Simulation summary

PBEsol gives a (10-10) slab of WP (tungsten phosphide) in P6<sub>3</sub>mc, hexagonal (10.4 Å film) an E<sub>vac</sub> − E<sub>F</sub> of 4.8 eV. LDA predicts that the (0001) surface of D019 Ti3Sn in P63/mmc (4.7 Å film) has an E<sub>vac</sub> − E<sub>F</sub> of 4.5 eV. revPBE predicts that CoAg(11-20) in R-3m, rhombohedral (8.1 Å film) has an E<sub>vac</sub> − E<sub>F</sub> of 3.7 eV. PBE predicts that a (111) film of NiSi2 (about 12 Å thick, with Cu for the outermost Si) has an E<sub>vac</sub> − E<sub>F</sub> of 4.2 eV. In experiments on SnSe (Pnma), the work function is 3.9 eV. LAK predicts that the (110) surface of rock-salt SnSe in Fm-3m (14.7 Å film) (remark: doubtful: the k-mesh, or the interpolation on it, may be too coarse) has an E<sub>vac</sub> − E<sub>F</sub> of 4.0 eV. rSCAN predicts that a (001) slab of RhGe (rhodium germanide) (about 10 Å thick, with Sb for the outermost Ge) has an E<sub>vac</sub> − E<sub>F</sub> of 4.8 eV. LDA gives Zr<sub>3</sub>Ga<sub>2</sub>(1 0 0) in P4/mbm, tetragonal (11.0 Å film) an E<sub>vac</sub> − E<sub>F</sub> of 4.0 eV. revTPSS predicts that As<sub>Se</sub> (6-fold site) in a sheet of Sb<sub>4</sub>Se<sub>3</sub>Te<sub>3</sub> (1 in 6) has an E<sub>vac</sub> − E<sub>F</sub> of 5.2 eV.